Simulation summary

1. In-on-Al substitutional defect near the amorphous Al2O3/amorphous InGa3Zn2O8 heterointerface, interface 2, depth 2.3 Å into a-Al2O3, 4 oxygen neighbors: TASK (remark: one site in one model; the glass itself may hold the carrier; involves a charge at which the stack's own anions bond to each other; the same calculation in HSE06 missed its lab check) transition level above valence band of amorphous InGa3Zn2O8 (+2/0) 0.24 eV